Simulation summary

| Crystal | Symmetry | Case | Functional | Result | experiment |
|---|---|---|---|---|---|
| Li2EuSiO4 | P3121 | at 600 K | r²SCAN | κ_L,a 1.9 W m⁻¹ K⁻¹; lattice thermal conductivity along [010] 1.9 W m⁻¹ K⁻¹; lattice thermal conductivity κ_l in the c direction 1.9 W m⁻¹ K⁻¹ | - |
| zinc-blende aluminium nitride | - | at 300 K | r²SCAN | κ_L 310 W m⁻¹ K⁻¹; isotopically pure lattice thermal conductivity 310 W m⁻¹ K⁻¹; lattice thermal conductivity including grain-boundary scattering (100 nm grains) 120 W m⁻¹ K⁻¹; lattice thermal diffusivity 130 mm²/s; isochoric heat capacity Cv 2.38 MJ/(m³ K); anharmonic phonon line width in % of frequency (heat-capacity-weighted average) 0.17 | AlN (2H, P63mc): thermal conductivity = 2.85 W/(cm K) |